DFT results

formula & space group & case & theory & remark & result \\
\hline
tetragonal CaNbNO$_2$ & P4mm, tetragonal & - & PBEsol & - & lowest optical phonon at the zone centre (negative if imaginary) 124.7 cm⁻¹; mean electronic relative permittivity 5.398; long-wavelength refractive index (mean over directions) 2.323 \\
tetragonal Fe$_2$CuAl$_3$ & P4/mmm, tetragonal & +1.5% uniaxial strain along [110] & HSE06 & doubtful: a missing or small moment may come from starting with too little spin, or none & magnetic moment 0.00 μB/atom \\
tetragonal AgIn$_2$PSe$_2$ & I$\bar{4}$m2, tetragonal & -1% biaxial strain in the (001) plane & PET-MAD-S 1.6 (machine-learned potential) & - & energy relative to the unstrained cell 0.955 meV/atom; mean in-plane stress, positive in tension -0.574 GPa \\
tetragonal NaCa$_2$BiO & P4/mmm, tetragonal & - & PBEsol & - & elastic Debye temperature 341.5 K \\
MgSe & R3m & - & r2SCAN & - & shear modulus (Hill average) 17.85 GPa; Young's modulus (Hill average) 47.89 GPa; energy relative to the zinc blende structure -3.23 meV/atom; Poisson's ratio (Hill average) 0.342; longitudinal speed of sound in a polycrystal 4.759 km/s \\
monoclinic Hf$_2$SnSSe$_5$ & Cm, monoclinic & +3% uniaxial strain along [010], other dimensions held & HSE06+D3(BJ) & - & calculated band gap 0.37 eV \\
monoclinic ordered In$_{0.2}$Al$_{0.8}$As$_{0.4}$Sb$_{0.6}$ & Cm, monoclinic & -1% uniaxial strain along [010] & PBEsol & without LO-TO splitting & highest zone-center phonon 342 cm-1 \\
orthorhombic ScIn$_2$N$_3$ & Imm2, orthorhombic & - & r2SCAN & - & electron effective mass 0.26 m_e \\